First-principles data

- Pb3S2Se in I4/mmm: MACE-MPA-0 (machine-learned potential) mean atomic volume 28.3 Å3/atom
- IrCoCuAl$_3$ in P4mm, neutral antisite cobalt on the aluminum sublattice (next to 6 Al, 4 Co and 4 Ir), supercell of 24 atoms: LAK (remark: doubtful) total spin moment m$_s$ of the cell 6.153 μ_B